Calculations on the reaction O-GaEt2* + O → O-GaEt(CH2CH2)* + OH (hydrogen abstraction by a radical; following O-H* + GaEt3 → O-GaEt2* + C2H6; the grafted Ga is bonded to one O and one OH of the surface) on α-cristobalite SiO2(101) surface with 4.9 single silanol groups/nm² (calculated in a cell of 1.63 square nanometers) with HSE06-D3(BJ)//r2SCAN+rVV10 yield a calculated thin-slab band gap including surface states before the reaction of 5.45 eV, a highest occupied level of the slab relative to the vacuum level before the reaction of -6.72 eV, a slab ε_LUMO referenced to the vacuum level (before reaction) of -1.28 eV, a calculated E_gap (thin slab, incl. surface states, after reaction, any gas product removed) of 2.91 eV, a post-reaction HOMO level of the slab relative to E_vac (any gaseous by-product removed) of -4.70 eV and an E_LUMO of the reacted slab vs. vacuum (any gas-phase product removed) of -1.80 eV.

With RPBE at r2SCAN's lattice, we obtain for the B(Si)–Al(Si) center in 3C-SiC (F-43m, No. 216) (3C polytype, charge -1, Cs symmetry, local vibrational mode: the highest of 2, mainly a stretch of C-B, in a phonon gap) (remark: its lab check passed, but had no case like this) a harmonic wavenumber of 708 1/cm.